First-principles data

LaPtAlO6 [P312] by HSE06 => computed band gap E$_{g}$ 0.44 eV
Na$_{2}$NpGeO$_{6}$ [P4$_{2}$/m] by r²SCAN => effective mass of electrons 6.40 mₑ
SrMgSbF [P4/nmm] by r²SCAN => effective mass of electrons 0.32 mₑ
SrMg2Ge2 [I4/mmm] by r²SCAN => 450 nm reflectance 47 %, 550 nm reflectance 51 %, 633 nm reflectance 50 %, 650 nm reflectance 49 %
ScHf$_{4}$N$_{5}$ [R$\bar{3}$m] by r²SCAN => free-carrier plasma frequency 7.31 eV, square root of the mean-square Fermi velocity 9.22 ×10⁵ m/s, interconnect figure of merit ρλ 8.99 ×10⁻¹⁶ Ω m², ħω_p,min 6.52 eV, Drude plasma energy (maximum over directions) 7.67 eV, resistivity–mean free path product along the best axis 8.15 ×10⁻¹⁶ Ω m²
Nd$_{3}$Pt$_{4}$ [R$\bar{3}$] by r²SCAN => electron occupation of the 5d subshell per neodymium atom 2.1, centroid of the occupied Nd 5d PDOS (E$_{F}$ = 0) -3.12 eV, electron occupation of the 5d subshell per platinum atom 9.0, centroid of the occupied Pt 5d PDOS (E$_{F}$ = 0) -3.15 eV
Ba$_{2}$Ag$_{4}$Sn$_{3}$Sb [P$\bar{4}$m2] by r²SCAN => ε$_{2}$^inter(3 eV) 11, ε$_{2}$^inter(5 eV) 6.3
Pu$_{2}$Mo$_{3}$Si$_{4}$ [P2$_{1}$/c] by r²SCAN => Pu 6d contribution to N(E$_{F}$) in states per eV per Pu atom 0.23, Pu 5f contribution to N(E$_{F}$) in states per eV per Pu atom 1.91, Mo 4d contribution to N(E$_{F}$) in states per eV per Mo atom 0.76, Si 3p contribution to N(E$_{F}$) in states per eV per Si atom 0.093
Eu$_{2}$GdSbO$_{6}$ [I4/m] by r²SCAN => Sb–O nearest-neighbor distance 1.98 Å, Gd–O nearest-neighbor distance 2.23 Å, Eu–O nearest-neighbor distance 2.60 Å
Ca$_{2}$P$_{2}$S$_{6}$ [C2/m] by r2SCAN + spin-orbit coupling => bandgap (r2SCAN, SOC included) 2.93 eV
Hf$_{4}$Ti$_{3}$ [P6$_{3}$/m] by r²SCAN => E$_{f}$ 0.04 eV per atom
TiTa3Co2 [Fmm2] by r²SCAN => average QTAIM charge of Ti 1.26 e, average QTAIM charge of Ta 0.49 e, average QTAIM charge of Co -1.36 e